| Crystal | Space group | Method | Calculated least direct gap [eV] |
|---|---|---|---|
| NaBi₅Ta₄O₁₈ (sodium bismuth tantalum oxide) | Cm | HSE | 4.33 |